Computed values

- isolated Mo adatom on W(110) whose top layer contains In at a fraction of 1/4: r2SCAN+rVV10 (remark: the added element's arrangement is assumed) distance to the nearest W atom (at its lowest site) 2.47 Å, height above the clean surface's outermost atom (at its lowest site) 1.17 Å, Bader charge (at its lowest site) -0.12 e, magnitude of its Hirshfeld spin moment (at its lowest site) 0.00 μB